We ran HSE06 at r2SCAN's lattice on the nitrogen–fluorine complex (NO–FO) in cubic Sc₂O₃ (charge -1, C1 symmetry) and found that its mean N–Sc distance (defect N to 3 Sc neighbours) is 2.062 angstrom and its mean F–Sc distance (defect F to 2 Sc neighbours) is 2.138 angstrom.